{"compound": "4H-silicon carbide", "system": "Hg_Si, 4H polytype, charge -1, spin 1/2, on the hexagonal site of Si, about C1 symmetry, nucleus: Si with 4 C at 1.85 to 1.90 Å, 5.01 Å from the atom with the most spin", "method": "HSE06", "remark": "rough, as it's sensitive to the k-mesh; the isotropic part lacks core polarization", "²⁹Si Fermi contact term [MHz]": 15.5, "A_dip(²⁹Si) (A∥ = A_iso + 2A_dip) [MHz]": -1.41}